- barium nickel sulfide BaNi2S4 (space group No. 11), at 600 K: r2SCAN phonon thermal conductivity along the a axis 2.6 W/m-K, κL,b 3.2 W/m-K, c-axis phonon thermal conductivity kph 1.6 W/m-K
- Sr2CoWO6 (space group P21/c), at 600 K: r²SCAN+U phonon thermal conductivity 2.0 W/m-K, κ_lat without phonon-isotope scattering 2.0 W/m-K, lattice thermal conductivity at a crystallite size of 100 nm 1.8 W/m-K, phononic thermal diffusivity 0.64 mm²/s, CV 3.11 MJ/(m³ K), heat-capacity-weighted relative anharmonic linewidth (% of phonon frequency) 6.1
- magnesium indium gallium sulfide MgInGaS4 (space group No. 82), at 300 K: r2SCAN phonon thermal conductivity along the a axis 7.7 W/m-K, κL,b 7.7 W/m-K, c-axis phonon thermal conductivity kph 9.2 W/m-K
- lithium vanadium oxide LiVO2 (space group No. 12), at 300 K: r²SCAN+U phonon thermal conductivity along the a axis 13 W/m-K, κL,b 13 W/m-K, c-axis phonon thermal conductivity kph 6.8 W/m-K
- barium strontium magnesium phosphide BaSrMgP2 (space group No. 36), at 300 K: r²SCAN+rVV10 phonon thermal conductivity along the a axis 4.3 W/m-K, κL,b 2.4 W/m-K, c-axis phonon thermal conductivity kph 3.1 W/m-K
- CuBSeS (space group I212121), at 300 K: r2SCAN phonon thermal conductivity along the a axis 6.2 W/m-K, κL,b 6.5 W/m-K, c-axis phonon thermal conductivity kph 8.0 W/m-K
- Li3SbO4 (lithium orthoantimonate) (space group No. 13), at 300 K: r2SCAN phonon thermal conductivity 4.5 W/m-K, κ_lat without phonon-isotope scattering 4.5 W/m-K, lattice thermal conductivity at a crystallite size of 100 nm 3.2 W/m-K, phononic thermal diffusivity 1.4 mm²/s, CV 3.29 MJ/(m³ K), heat-capacity-weighted relative anharmonic linewidth (% of phonon frequency) 4.0
- MnGe (manganese monogermanide) (space group No. 198), at 600 K: r2SCAN (remark: metallic, and in good metals electrons carry most of the heat; the lattice part leaves out scattering by electrons, so may be too high) phonon thermal conductivity 1.8 W/m-K, κ_lat without phonon-isotope scattering 1.8 W/m-K, lattice thermal conductivity at a crystallite size of 100 nm 1.5 W/m-K, phononic thermal diffusivity 0.64 mm²/s, CV 2.85 MJ/(m³ K), heat-capacity-weighted relative anharmonic linewidth (% of phonon frequency) 4.5